Simulation summary

Compound, System, Method, Remark, d(Si–C) [angstrom], Bond length between adsorbate Si and surface O [angstrom], Perpendicular height above the outermost heavy atom of the adsorbate-free substrate [angstrom]
bare (010) β-Ga₂O₃, "Si atom (in C3H9Si; bonded to 3 C, and to O of the surface) of reacted SiMe3Cl (split into C3H9Si (on O) and Cl (on Ga)), coverage 0.73 per nm²", r2SCAN+rVV10, "the surface is metastable, as it has a lower form; other products may be lower", 1.87, 1.70, 1.8